Simulation summary

Ag<sub>2</sub>TlBiCl<sub>6</sub> (R3, rhombohedral)
functional: r2SCAN
remark: doubtful
conduction-band effective mass: 2.50 m0

Cu<sub>2</sub>InGaW<sub>4</sub>O<sub>16</sub> (C2, monoclinic)
functional: r2SCAN
remark: doubtful
conduction-band effective mass: 1.90 m0

In<sub>2</sub>Ga<sub>3</sub>AsP<sub>4</sub> (Imm2, orthorhombic)
functional: HSE06
conduction-band effective mass: 0.10 m0

YLuPSbO<sub>8</sub> (I-4m2, tetragonal)
functional: PBEsol
conduction-band effective mass: 0.58 m0

Bi<sub>4</sub>Se<sub>4</sub>I<sub>3</sub>Br (Cm, monoclinic)
functional: r²SCAN+D3(BJ)
conduction-band effective mass: 0.27 m0

ordered Sr<sub>0.5</sub>Ca<sub>0.5</sub>O (I4<sub>1</sub>/amd, tetragonal)
functional: WC
conduction-band effective mass: 0.55 m0

MgMoN<sub>2</sub> (P6<sub>3</sub>mc, hexagonal)
functional: HSE06
conduction-band effective mass: 0.52 m0

Nb<sub>2</sub>FeNiSn<sub>2</sub> (I-42d, tetragonal)
functional: PBEsol
conduction-band effective mass: 0.82 m0

FrRbNa2OBr2 (I4mm)
functional: r2SCAN
conduction-band effective mass: 0.34 m0

Lu<sub>4</sub>SiGe<sub>3</sub>O<sub>14</sub> (R-3m, rhombohedral)
functional: r²SCAN+D3(BJ)
conduction-band effective mass: 0.36 m0

strontium gallate (Pnma, orthorhombic)
functional: rMS-RPBEl
conduction-band effective mass: 0.29 m0

Cs<sub>2</sub>Na<sub>3</sub>LiBiAs (Pm, monoclinic)
functional: r²SCAN+D3(BJ)
conduction-band effective mass: 0.14 m0